compound & case & theory & remark & quadrupole coupling C_Q of ⁶⁷Zn [MHz] \\
\hline
low-density amorphous structure of InGaZnO$_4$ at 5.53 grams per cubic centimetre & Zn atom (bonded to 4 O; 3.14 Å from the defect) at an O vacancy holding one H (charge -1; as H on metal; the missing O was bonded to 2 In and 1 Ga; nearest metals In at 1.9 Å, Ga at 1.9 Å, In at 2.1 Å, Zn at 3.9 Å and Zn at 3.9 Å) & LAK on r2SCAN geometries & such values missed their lab check; a learned potential made the glass; metals trap two of the electrons, and in HSE06 such forms are almost never as stable as charge +1; the sign means little, as η is near 1 & 22.6 \\